V<sub>3</sub>InMg<sub>4</sub>P<sub>16</sub>O<sub>48</sub> [P-1] / r2SCAN+U / bulk modulus: 64 GPa
MoPtMgO<sub>6</sub> [P-42<sub>1</sub>m] / DFT-r2SCAN / bulk modulus: 193 GPa
SnBe<sub>2</sub>SiSbAs<sub>3</sub> [P222<sub>1</sub>] / r2SCAN+rVV10 / bulk modulus: 71 GPa
TiSn4O6 [P-421c] / DFT-PBEsol / bulk modulus: 28 GPa
RhIn<sub>5</sub>Te<sub>3</sub>O<sub>18</sub> [C2] / r2SCAN+rVV10 / bulk modulus: 176 GPa
Sr4RhSn2O10 [P21/c] / DFT-r2SCAN / bulk modulus: 145 GPa
Ti<sub>7</sub>ZrN<sub>8</sub> [Fm-3m] / DFT-r2SCAN / bulk modulus: 290 GPa
Cd6GeTe8 [F-43m] / r2SCAN+rVV10 / bulk modulus: 32 GPa
SnAs3 [R-3m] / DFT-r2SCAN / bulk modulus: 43 GPa
NbSiO4 [I41/amd] / DFT-r2SCAN / bulk modulus: 218 GPa
Ni<sub>3</sub>LuB<sub>2</sub> [Cmmm] / DFT-r2SCAN / bulk modulus: 210 GPa
CoLaN<sub>2</sub> [P4/nmm] / DFT-r2SCAN / bulk modulus: 155 GPa
NbHf<sub>3</sub>C<sub>4</sub> [R-3m] / DFT-r2SCAN / bulk modulus: 262 GPa
Mg5TeSe3S [R-3m] / DFT-r2SCAN / bulk modulus: 65 GPa
BeNi<sub>4</sub>Ta [I4/mmm] / DFT-r2SCAN / bulk modulus: 228 GPa
Ir<sub>2</sub>Bi<sub>5</sub>O<sub>12</sub> [C2/m] / DFT-r2SCAN / bulk modulus: 121 GPa